First-principles data

compound, symmetry, case, functional, remark, density of states within about 0.4 eV of the Fermi level [states/eV per atom]
HfTi3Al2C2, P3m1, "Zr substituting for Ti (site 3 of 3), 1 in 12", r²SCAN, -, 0.351
Mg5In4Ga, P4/mmm, "neutral In vacancy (site 2 of 2), 40-atom cell", r²SCAN, doubtful, 0.359